Computed values

tetragonal Mn2Fe5Zn (space group I4/mmm, #139)
functional: MACE-MPA-0 (machine-learned potential)
heat of formation: 0.06 eV per atom